DFT results

Task: estimate the HSE06 result for the (110) facet of magnesium zirconium nitride MgZrN2 (No. 141) (film thickness 4.7 Å).
Answer: theoretical lowest direct bandgap 1.231 eV

Task: estimate the PBEsol+DMFT result for TiVPt6 intermetallic (No. 123).
Answer: highest long-lived on-site d-electron moment in the paramagnetic (PM) phase 1.581 μB and maximum instantaneous local moment of a d shell 2.301 μB

Task: estimate the r²SCAN result for a Te atom occupying an I lattice site in Cs2CaCl2I2 (No. 139) (site fraction 1/10).
Answer: substitution energy E_sub 2.7 eV

Q: What does HISS give for a μ-Ta6Ni7(10-11) slab (film thickness 12.3 Å)?
A: The average DOS within approximately ±0.2 eV of the Fermi level is 0.642 states/eV per atom.

Q: What does HSE06 give for NbAsSe (No. 71)?
A: The theoretical band-gap energy is 0.0 eV.

Q: What does GGA-PBEsol give for the (100) facet of Ti4Fe intermetallic (No. 87) (film thickness 7.1 Å)?
A: The work function φ is 3.6 eV.

Q: What does r²SCAN give for ZnSiSb2 (No. 122)?
A: The E_form is 0.0 eV atom⁻¹.

Q: What does GGA-PBEsol give for Sc2Hf2Zr intermetallic (No. 166)?
A: The average DOS within approximately ±0.2 eV of the Fermi level is 1.481 states/eV per atom.